First-principles data

We ran transition-state theory with Eckart tunneling on PBE0-D3(BJ)//ωB97X-D3(BJ) on the gas-phase protolysis Rh(cod)Cp + N2H4 → Rh(NH2NH)(cod) + CpH (cod: 1,5-cyclooctadiene) (remark: the same calculation in ωB97M-V missed its lab check on rates) and found that its log10 of the high-pressure-limit rate constant (cm³ molecule⁻¹ s⁻¹) at 100 °C is -31.8, its log10 of the high-pressure-limit rate constant (cm³ molecule⁻¹ s⁻¹) at 200 °C is -28.2, its log10 of the high-pressure-limit rate constant (cm³ molecule⁻¹ s⁻¹) at 300 °C is -25.9 and its log10 of the high-pressure-limit rate constant (cm³ molecule⁻¹ s⁻¹) at 400 °C is -24.2. We ran transition-state theory with Eckart tunneling on PBE0-D3(BJ)//ωB97X-D3(BJ) on the gas-phase ligand-exchange reaction Rh(CH₂CHCH₂)₃ + Al(CH₃)₂Cl → Rh(CH₂CHCH₂)₂Cl + Al(CH₂CHCH₂)(CH₃)₂ (remark: not checked against measurements; in ωB97M-V at 300 °C it's limited by the products' separation, so only an upper bound) and found that its log10 of the high-pressure-limit rate constant (cm³ molecule⁻¹ s⁻¹) at 100 °C is -23.7, its log10 of the high-pressure-limit rate constant (cm³ molecule⁻¹ s⁻¹) at 200 °C is -20.4, its log10 of the high-pressure-limit rate constant (cm³ molecule⁻¹ s⁻¹) at 300 °C is -18.4 and its log10 of the high-pressure-limit rate constant (cm³ molecule⁻¹ s⁻¹) at 400 °C is -17.6.